First-principles data

Calculations on the etch step H2O2(g) → H2O (near the surface, with no covalent bond to it) + O (on a further Si and its neighbour Si), with the surface's Si-Si parted (the first reaction of H2O2 near the Si-Si dimer bond of (*Si)2(*SiH)SiH; biaxially strained by +2%) on Si(100)-2×1 with the dangling bond of every dimer atom saturated by one H (1.23 nm² surface cell) with r2SCAN+rVV10 yield a change in the cell's outward dipole (at the transition state, from the surface before the step) of 0.07 e Å, a Hirshfeld charge of the reacting Si atom (at the transition state) of 0.10 e and a change in the cell's outward dipole (with the products adsorbed, from the surface before the step) of 0.15 e Å.